Simulation summary

With rev-vdW-DF2//r2SCAN+rVV10, we obtain for the reaction HBr(g) → HBr(surface, split or whole) on Si(100)-p(2×2) + 5.1 HBr/nm², adsorbed on the bare buckled-dimer surface (1.18 nm² cell) (remark: r2SCAN+rVV10 missed its lab check on metals; a rebuilt layer, which a real surface needn't reach) a ΔE_r averaged over coverage from 0 to this value of -2.14 eV and a coverage-averaged reaction energy, 3.4 nm⁻² → this coverage of -0.81 eV.